First-principles data

formula & symmetry & system & method & result \\
\hline
barium strontium ruthenium oxide BaSrRu2O6 & Amm2 & (001) biaxial strain, ε = +2.4% & GGA-PBEsol & longest Sr–neighbour distance in the first coordination sphere 2.637 Å; ε_zz (z normal to the (001) plane) -2.225 % \\
barium strontium zirconium oxide BaSrZr2O6 & Amm2 & [010] axis strained uniaxially by -1.5% & GGA-PBEsol & longest Sr–neighbour distance in the first coordination sphere 3.235 Å; mean ε_trans 0.431 % \\